First-principles data

compound, space group, case, functional, remark, result
Al2AsSb, P1, "Se substituting for As (site 3 of 3), 1 in 6", PBE+D3, doubtful, net magnetic moment of the simulation cell (spin only) 0.000 μB; largest on-site spin moment 0.000 μB
Pd2Si, "P31m, no. 157", "Al-on-Si substitution (Al_Si) (site 2 of 2), 1 in 9", RPBE, -, "near-Fermi-level density of states (DOS, window half-width ≈ 0.4 eV) 0.253 states/eV per atom"
Al3Ga2In3N8, "P3m1, no. 156", "neutral Al-on-Ga antisite defect (Al_Ga) (site 2 of 2), 48-atom cell, from the pure elements", DFT (LDA), doubtful: it includes the strain energy of another functional's geometry, defect formation enthalpy ΔH_f -1.80 eV
Fe2BaP2O8(100) surface, "P-1, no. 2", 8.1 Å film, DFT-PBE, -, surface energy γ 0.39 J/m²
Si2GeO6, "C2, no. 5", -, GW (G0W0@PBE), -, computed bandgap energy 7.64 eV
1T-HfS2, "P-3m1, no. 164", "freestanding sheet, 2 layers", r2SCAN+rVV10, -, valence band maximum below the vacuum level 6.66 eV
Cd2HgSeTe2, P3m1, "(11-20) surface, 4.5 Å film", DFT (LDA), doubtful: it includes the strain energy of another functional's geometry, surface energy γ 0.28 J/m²
Ga3In3P2Sb4, "P2, no. 3", -, r2SCAN+rVV10, -, computed energy separation between the highest filled and lowest empty states 0.046 eV